Calculated properties

1. O vacancy with added N near the interface of orthorhombic Hf0.5Zr0.5O2(100) on amorphous SiO2, in orthorhombic Hf$_{0.5}$Zr$_{0.5}$O$_2$, 0.3 Å from interface 1: TASK (remark: one site in one model; a metastable level in HSE06; the same calculation in HSE06 missed its lab check) transition level above valence band of orthorhombic Hf0.5Zr0.5O2 (0/-1) 1.35 eV